gas-phase negative ion formation via e⁻ + RuOCl2 → RuCl2 + O⁻ was studied in r2SCAN-D4//ωB97X-D3(BJ) (remark: not checked against measurements; a ground state's spin is unsure), where its thermodynamic energy threshold E_thr at 0 K equals 3.11 eV.
Within ωB97M-V//ωB97X-D3(BJ), the gas-phase ion-pair formation e⁻ + HfCp2Br → HfCp2⁺ + Br⁻ + e⁻ (remark: not checked against measurements) is found to have a thermodynamic energy threshold E_thr at 0 K of 6.80 eV.
Within ωB97M-V//ωB97X-D3(BJ), the gas-phase dissociative ionization e⁻ + InBr3(py) → InBr2(py)⁺ + Br + 2 e⁻ (py: pyridine) (remark: not checked against measurements) is found to have a thermodynamic energy threshold E_thr at 0 K of 9.74 eV.
the gas-phase ion-pair formation e⁻ + RhCp(CO)(SMe2) → Rh(CO)(SMe2)⁺ + Cp⁻ + e⁻ was studied in B2GP-PLYP-D3(BJ)//ωB97X-D3(BJ) (remark: not checked against measurements; a ground state's spin is unsure), where its thermodynamic energy threshold E_thr at 0 K equals 8.68 eV.